First-principles data

## orthorhombic SnGeO4 in No. 65, sheared by +5.4% between the [001] and [010] axes
PBEsol results
mean NN distance: 1.916 angstrom
smallest first-neighbour distance of oxygen: 1.883 angstrom
largest O–ligand distance in the first coordination shell: 2.080 angstrom

## FeCo2NiB4 in Pm, -4.5% biaxial strain in the (100) plane, other dimensions held
PBE results
mean NN distance: 1.907 angstrom
smallest first-neighbour distance of nickel: 2.064 angstrom
largest Ni–ligand distance in the first coordination shell: 2.097 angstrom

## tetragonal FeCoNi in No. 107, (100) plane strained biaxially by +2%, remaining dimensions unchanged
PBE results
mean NN distance: 2.490 angstrom
smallest first-neighbour distance of iron: 2.490 angstrom
largest Fe–ligand distance in the first coordination shell: 2.590 angstrom

## W3Mo2Si10 in C2/m, +3% uniaxial strain along [010], other dimensions held
PBEsol results
mean NN distance: 2.593 angstrom
smallest first-neighbour distance of tungsten: 2.621 angstrom
largest W–ligand distance in the first coordination shell: 2.638 angstrom

## monoclinic Sn2WO5 in No. 12, in the unit cell of Pb2WO5
PBEsol results
mean NN distance: 1.964 angstrom
average first-shell bond length around the Sn site: 2.349 angstrom

## Fe3CoNi8 in Pmmm, -3.6% biaxial strain in the (001) plane, other dimensions held
PBEsol results
mean NN distance: 2.381 angstrom
smallest first-neighbour distance of cobalt: 2.381 angstrom
largest Co–ligand distance in the first coordination shell: 2.422 angstrom

## monoclinic Sn3Ge5 in No. 6, (001) plane strained biaxially by +1%, remaining dimensions unchanged
r²SCAN results
mean NN distance: 2.577 angstrom
smallest first-neighbour distance of tin: 2.612 angstrom
largest Sn–ligand distance in the first coordination shell: 2.755 angstrom

## Sb2S3, 2D sheet, biaxial in-plane strain ε = +2%
PBE results
mean NN distance: 2.499 angstrom
vertical height h between the lowest and highest atoms: 6.572 angstrom
smallest first-neighbour distance of antimony: 2.467 angstrom
largest Sb–ligand distance in the first coordination shell: 2.866 angstrom

## monoclinic Cd2YNbO6 in No. 9, in the unit cell of Mg2YNbO6
r²SCAN results
mean NN distance: 2.022 angstrom
average first-shell bond length around the Cd site: 2.210 angstrom

## cubic CoAuCuIn in No. 216, (110) plane strained biaxially by -3.6%, remaining dimensions unchanged
LDA results
mean NN distance: 2.529 angstrom
smallest first-neighbour distance of indium: 2.527 angstrom
largest In–ligand distance in the first coordination shell: 2.600 angstrom

## orthorhombic PdSn4 in No. 68, -1.5% [001] uniaxial strain, lateral dimensions fixed
r²SCAN results
mean NN distance: 2.795 angstrom
smallest first-neighbour distance of tin: 2.795 angstrom
largest Sn–ligand distance in the first coordination shell: 2.800 angstrom

## orthorhombic In2GaAlSb4 in No. 42, (001) plane strained biaxially by +1.5%, remaining dimensions unchanged
PBE results
mean NN distance: 2.767 angstrom
smallest first-neighbour distance of aluminum: 2.728 angstrom
largest Al–ligand distance in the first coordination shell: 2.751 angstrom

## orthorhombic PdPtSn2 in No. 31, in the unit cell of PdNiSn2
PBEsol results
mean NN distance: 2.627 angstrom
average distance from the Pt site to its 10 nearest neighbors: 2.816 angstrom

## C15 NbCr2 in Fd-3m, +2.4% biaxial strain in the (001) plane, other dimensions held
PBEsol results
mean NN distance: 2.592 angstrom
smallest first-neighbour distance of niobium: 2.860 angstrom
largest Nb–ligand distance in the first coordination shell: 3.022 angstrom

## MnFe5Co in Cm, +1.5% biaxial strain in the (100) plane, other dimensions held
PBE results
mean NN distance: 2.451 angstrom
smallest first-neighbour distance of cobalt: 2.441 angstrom
largest Co–ligand distance in the first coordination shell: 2.492 angstrom

## monoclinic ZrTi3Si4 in No. 6, (100) plane strained biaxially by +3%, remaining dimensions unchanged
PBEsol results
mean NN distance: 2.547 angstrom
smallest first-neighbour distance of silicon: 2.439 angstrom
largest Si–ligand distance in the first coordination shell: 2.917 angstrom

## LaScO3 in P63/mmc, +3% uniaxial strain along [0001], other dimensions held
PBEsol results
mean NN distance: 2.150 angstrom
smallest first-neighbour distance of scandium: 2.058 angstrom
largest Sc–ligand distance in the first coordination shell: 2.157 angstrom

## Sr3P2O8 in R-3m, on the lattice of Ba3P2O8
PBEsol results
mean NN distance: 1.778 angstrom
average first-shell bond length around the Sr site: 2.819 angstrom

## tetragonal PbSnO2Se in No. 107, in the unit cell of PbSnO2S
PBEsol results
mean NN distance: 2.363 angstrom
average distance from the Se site to its 12 nearest neighbors: 3.217 angstrom

## monoclinic YScTa2O8 in No. 3, +2% [010] uniaxial strain, lateral dimensions fixed
PBEsol results
mean NN distance: 1.971 angstrom
smallest first-neighbour distance of tantalum: 1.896 angstrom
largest Ta–ligand distance in the first coordination shell: 2.178 angstrom

## As4Se4BrClI2, 2D sheet, εxx = +2.25%, other strain components zero, x ∥ shortest lattice vector
PBEsol results
mean NN distance: 2.558 angstrom
vertical height h between the lowest and highest atoms: 6.931 angstrom
smallest first-neighbour distance of selenium: 2.417 angstrom
largest Se–ligand distance in the first coordination shell: 2.664 angstrom

## triclinic MgH2MoO5 in No. 2, +2% [001] uniaxial strain, lateral dimensions fixed
PBE results
mean NN distance: 1.545 angstrom
smallest first-neighbour distance of magnesium: 2.081 angstrom
largest Mg–ligand distance in the first coordination shell: 2.247 angstrom

## monoclinic PdNi3Pt2Si2 in No. 6, in the unit cell of PdNi3Ge2Si2
PBEsol results
mean NN distance: 2.338 angstrom
average first-shell bond length around the Pt site: 2.605 angstrom

## monoclinic Sn2Ge2SSe3 in No. 6, sheared by +1.8% between the [010] and [001] axes
rev-vdW-DF2 results
mean NN distance: 2.638 angstrom
smallest first-neighbour distance of selenium: 2.576 angstrom
largest Se–ligand distance in the first coordination shell: 2.803 angstrom

## wurtzite AlSb, in the unit cell of GaSb
PBEsol results
mean NN distance: 2.643 angstrom
average distance from the Al site to its 4 nearest neighbors: 2.646 angstrom

## TaNb3C4 in P-6m2, +2.4% biaxial strain in the (0001) plane, other dimensions held
PBE results
mean NN distance: 2.191 angstrom
smallest first-neighbour distance of tantalum: 2.191 angstrom
largest Ta–ligand distance in the first coordination shell: 2.209 angstrom

## orthorhombic VWTi2O8 in No. 47, in the unit cell of HfWTi2O8
PBEsol results
mean NN distance: 1.990 angstrom
average distance from the V site to its 6 nearest neighbors: 1.991 angstrom

## hexagonal WCr3N4 in No. 187, (11-20) plane strained biaxially by -2.4%, remaining dimensions unchanged
PBE results
remark: doubtful
mean NN distance: 2.018 angstrom
smallest first-neighbour distance of tungsten: 2.087 angstrom
largest W–ligand distance in the first coordination shell: 2.100 angstrom

## Al4B2N3Sb3 in P3m1, on the lattice of Al4B2N3As3
rev-vdW-DF2 results
mean NN distance: 2.041 angstrom
average first-shell bond length around the Sb site: 2.410 angstrom

## rhombohedral Mg2SnGeO6 in No. 146, +2% [11-20] uniaxial strain, lateral dimensions fixed
PBE results
mean NN distance: 1.986 angstrom
smallest first-neighbour distance of germanium: 1.905 angstrom
largest Ge–ligand distance in the first coordination shell: 2.017 angstrom

## trigonal HfTa3C2O2 in No. 156, in the unit cell of HfTa3C2N2
PBE results
mean NN distance: 2.246 angstrom
average distance from the O site to its 6 nearest neighbors: 2.316 angstrom

## trigonal WVSeTe3 in No. 156, in the unit cell of WMoSeTe3
rev-vdW-DF2 results
mean NN distance: 2.650 angstrom
average distance from the V site to its 6 nearest neighbors: 2.607 angstrom